Calculated properties

At the DFT-PBE level, a (100)-oriented orthorhombic NiGe surface (Pnma, orthorhombic) (7.9 Å thick) shows a work function of 4.63 eV.
According to DFT-PBEsol, the (010) surface of Ta3CN2 (Amm2) (18.5 Å film) has a work function of 4.50 eV.